Calculated properties

Formula  System  Method  Remark  Result
a free-standing (011) film of 8 cation layers cut from antipolar orthorhombic (Pbca) Hf0.5Zr0.5O2  indexed on a 10.0 × 5.2 × 5.1 Å cell, Hf and Zr in alternate planes, with 3 H2O taken up on each face per 73 Å² cell  PBEsol on r²SCAN+rVV10 geometries  the same calculation in r2SCAN+rVV10 missed its lab check  γ_surf (mean of both faces, relative to the crystal and free H2O at 0 K) 0.49 J m⁻²; binding energy per adsorbed H2O relative to the pristine film (negative for favorable binding) -1.848 eV
free-standing HfO2 slab (parent phase: tetragonal P42/nmc, orientation: (112), cation layers: 8)  indexed on a 3.6 × 3.6 × 5.2 Å cell, with 1 × (3 O replaced by 2 N) on each face per 36 Å² cell  r²SCAN+rVV10  not checked against measurements; it may have no barrier to the lower form; only metastable  γ_surf (mean of both faces, relative to the crystal and free NH3 and H2O at 0 K) 4.00 J m⁻²; ΔE above the lowest-energy configuration found for the same film 55 meV per cation; absolute value of the vacuum-level discontinuity across the film 0.01 eV